H-doped asymmetric (10 -6 -4 1)/(8 -6 -2 -9) grain boundary (70°) in hcp Ru, lowest configuration found in the search, areal density 7.94 solute atoms/nm² by r2SCAN meta-GGA (remark: not checked against measurements; the solute changed the boundary's structure; a lower structure may exist) -> per-solute average segregation energy vs. the ground-state site in bulk Ru, negative if bound -0.36 eV